Calculated properties

ZnFeO3 (P-1) | r²SCAN+U | formation energy: -1.4 eV per atom
K3Ba3CrAs4 (P63mc) | r2SCAN | formation energy: -0.9 eV per atom
LiSrAs (P63/mmc) | r²SCAN+rVV10 | formation energy: -1.2 eV per atom
Li2Pb2S3 (C2/c) | r²SCAN+rVV10 | formation energy: -0.9 eV per atom